Formula; Case; Theory; Remark; Adsorption energy (negative if bound) [eV]
WO2Cl2-adsorbed α-cristobalite SiO2 (101) surface, 4.9 single silanol groups/nm²; molecular adsorption, coverage 0.61 nm⁻²; r2SCAN+rVV10; this method missed its lab check; -0.89
adsorbed N2O on β-Si3N4(0001) with surface densities of 6.0 nm⁻² NH2 and 6.0 nm⁻² NH; molecular adsorption, coverage 0.67 nm⁻²; HSE06-D3//r2SCAN+rVV10; not checked against measurements; -0.24
NO on clean anatase TiO2(101); molecular adsorption, coverage 0.86 nm⁻²; ωB97M-V//r2SCAN+rVV10; not checked against measurements; -0.39
acetone adsorbed on bare W(110); molecular adsorption, coverage 0.88 nm⁻²; rev-vdW-DF2; the same calculation in r2SCAN+rVV10 missed its lab check; -1.96